Calculated properties

[HSE] HgGeSe (P21/m), (100) surface, 3.9 Å film: E_vac − E_VBM = 5.11 eV
[r²SCAN] KPbP (P63mc), (11-20) surface, 6.2 Å film: E_vac − E_VBM = 3.67 eV
[HSE] CuInO₃(112̄0) surface (R3m, rhombohedral), 5.1 Å film: E_vac − E_VBM = 6.71 eV
[GGA-PBEsol] ordered Mg₀.₅Hg₀.₅S(112̄0) surface (R3̄m, rhombohedral), 5.9 Å film: E_vac − E_VBM = 5.53 eV